Simulation summary

Al7Fe5Zr [Imm2] | r2SCAN | number of electrons in occupied 4d states per Zr atom: 3.2 | band center ε_4d − EF of occupied Zr states: -2.26 eV | number of electrons in occupied 3d states per Fe atom: 6.9 | band center ε_3d − EF of occupied Fe states: -2.50 eV | number of electrons in occupied 3p states per Al atom: 2.3 | band center ε_3p − EF of occupied Al states: -3.82 eV
Hf3In2Zn [P4/mmm] | r2SCAN | number of electrons in occupied 5d states per Hf atom: 3.3 | band center ε_5d − EF of occupied Hf states: -1.82 eV | number of electrons in occupied 3d states per Zn atom: 9.9 | band center ε_3d − EF of occupied Zn states: -7.30 eV | number of electrons in occupied 5s states per In atom: 1.0 | band center ε_5s − EF of occupied In states: -6.40 eV
F10Hg3Nb2O4S [Fdd2] | r²SCAN+rVV10 | number of electrons in occupied 5d states per Hg atom: 9.9 | occupied Hg 5d band center relative to the valence band maximum: -4.79 eV | number of electrons in occupied 4d states per Nb atom: 2.2 | occupied Nb 4d band center relative to the valence band maximum: -5.81 eV | number of electrons in occupied 3p states per S atom: 1.2 | occupied S 3p band center relative to the valence band maximum: -7.48 eV
Cl5K2La [Pnma] | r²SCAN+rVV10 | number of electrons in occupied 3p states per K atom: 6.0 | occupied K 3p band center relative to the valence band maximum: -11.00 eV | number of electrons in occupied 5d states per La atom: 1.6 | number of electrons in occupied 4f states per La atom: 0.2 | occupied La 4f band center relative to the valence band maximum: -0.91 eV | number of electrons in occupied 3p states per Cl atom: 5.6
In2Sn2Sr [I4/mmm] | r2SCAN | number of electrons in occupied 5p states per Sn atom: 2.8 | band center ε_5p − EF of occupied Sn states: -2.70 eV
C8H5Br3FNO [P-1] | r²SCAN+rVV10 | number of electrons in occupied 2p states per N atom: 3.6 | occupied N 2p band center relative to the valence band maximum: -6.23 eV | number of electrons in occupied 4p states per Br atom: 4.9 | occupied Br 4p band center relative to the valence band maximum: -2.58 eV | number of electrons in occupied 2p states per F atom: 5.2 | occupied F 2p band center relative to the valence band maximum: -6.03 eV
Cu2HgSnTe2Se2 [C2] | r²SCAN+rVV10 | number of electrons in occupied 3d states per Cu atom: 9.8 | band center ε_3d − EF of occupied Cu states: -2.27 eV | number of electrons in occupied 5d states per Hg atom: 10 | band center ε_5d − EF of occupied Hg states: -7.38 eV | number of electrons in occupied 5s states per Sn atom: 1.4 | band center ε_5s − EF of occupied Sn states: -8.35 eV
InSc3 [Pmmn] | r2SCAN | number of electrons in occupied 3d states per Sc atom: 1.8 | band center ε_3d − EF of occupied Sc states: -1.05 eV | number of electrons in occupied 5s states per In atom: 1.2 | band center ε_5s − EF of occupied In states: -5.92 eV | number of electrons in occupied 5p states per In atom: 2.9 | band center ε_5p − EF of occupied In states: -1.98 eV
LaRu3Si2 [P6/mmm] | r2SCAN | number of electrons in occupied 5d states per La atom: 2.0 | band center ε_5d − EF of occupied La states: -2.29 eV | number of electrons in occupied 4f states per La atom: 0.2 | band center ε_4f − EF of occupied La states: -1.45 eV | number of electrons in occupied 4d states per Ru atom: 7.5 | band center ε_4d − EF of occupied Ru states: -2.46 eV
Pd3Pt2Rh [P4/mmm] | r2SCAN | number of electrons in occupied 4d states per Rh atom: 8.1 | band center ε_4d − EF of occupied Rh states: -2.64 eV | number of electrons in occupied 4d states per Pd atom: 9.2 | band center ε_4d − EF of occupied Pd states: -2.92 eV | number of electrons in occupied 5d states per Pt atom: 9.0 | band center ε_5d − EF of occupied Pt states: -3.07 eV
La2Pd5Si2 [P4/mmm] | r2SCAN | number of electrons in occupied 5d states per La atom: 2.1 | band center ε_5d − EF of occupied La states: -2.94 eV | number of electrons in occupied 4f states per La atom: 0.2 | band center ε_4f − EF of occupied La states: -2.59 eV | number of electrons in occupied 4d states per Pd atom: 9.3 | band center ε_4d − EF of occupied Pd states: -3.34 eV
Au3Ba2InZn4 [P-4m2] | r2SCAN | number of electrons in occupied 5p states per Ba atom: 6.0 | band center ε_5p − EF of occupied Ba states: -13.77 eV | number of electrons in occupied 5d states per Au atom: 9.8 | band center ε_5d − EF of occupied Au states: -4.74 eV | number of electrons in occupied 3d states per Zn atom: 10 | band center ε_3d − EF of occupied Zn states: -7.50 eV